Calculated properties

r²SCAN+rVV10 gives tetragonal (P42/nmc) ZrO2 with Gd on 6.25% of the cation sites and F on 3.12% of the anion sites (stress-free, one quasi-random Zr30Gd2O62F2 cell) a cell volume normalized per cation site of 34.07 Å3.
r²SCAN+rVV10 predicts that the rock-salt phase of Al<sub>0.67</sub>Sc<sub>0.33</sub>N containing 6.25 at.% Be (cation basis) with a compensating N-site vacancy fraction of 2.08% (stress-free, one quasi-random Al29Sc16Be3N47 cell) has a cell volume normalized per cation site of 18.72 Å3.
r²SCAN+rVV10 predicts that ZrO<sub>2</sub> in the antipolar Pbca structure, dual-substituted on the cation sublattice with 6.25% Y and 6.25% Ta (clamped to the polar phase's (001) plane at +2% biaxial strain, in its own lowest orientation, one quasi-random Zr28Y2Ta2O64 cell) has a cell volume normalized per cation site of 34.47 Å3 and an average biaxial film stress σ<sub>f</sub> (compressive negative) of 7.3 GPa.
r²SCAN+rVV10 predicts that wurtzite GaN containing 4.17 at.% boron relative to total cations ((0001) film at -2% biaxial strain, one quasi-random Ga46B2N48 cell, uniform polarization reversal through the layered hexagonal structure) has a V‡ per cation site of 22.54 Å3, a c/a at the transition state of 1.768 and a computed energy gap (at the transition state) of 2.59 eV.
r²SCAN+rVV10 gives polar o-ZrO<sub>2</sub> with 3.12% of the cations replaced by Mg and 1.56% of the O sites left vacant as compensation ((001) film at -2% biaxial strain, one quasi-random Zr31MgO63 cell, uniform polarization reversal with oxygen crossing the cation planes, through Pbcm) a V‡ per cation site of 32.66 Å3 and a computed energy gap (at the transition state) of 3.88 eV.
r²SCAN+rVV10 gives polar o-Hf<sub>0.5</sub>Zr<sub>0.5</sub>O<sub>2</sub> with 3.12% of the cations replaced by Ba and 1.56% of the O sites left vacant as compensation ((111) film at -3% biaxial strain, one quasi-random Zr16Hf15BaO63 cell) a cell volume normalized per cation site of 32.61 Å3, an average anion off-centring along the polar direction, relative to the fluorite sites of 0.313 angstrom and an average biaxial film stress σ<sub>f</sub> (compressive negative) of -13.0 GPa.
r²SCAN+rVV10 gives layered hexagonal (held flat) Al0.83Sc0.17N with Lu on 12.5% of the cation sites (stress-free, one quasi-random Al34Sc8Lu6N48 cell) a cell volume normalized per cation site of 22.05 Å3 and a c/a ratio of 1.258.
r²SCAN+rVV10 predicts that Ce-doped polar orthorhombic Hf<sub>0.5</sub>Zr<sub>0.5</sub>O<sub>2</sub> (Pca2₁) with Ce on 6.25% of cation sites ((001) film at 0% biaxial strain, one quasi-random Hf15Zr15Ce2O64 cell, lowest unconstrained path found for polarization reversal in 32 formula units) has a V‡ per cation site of 33.99 Å3 and a computed energy gap (at the transition state) of 2.45 eV.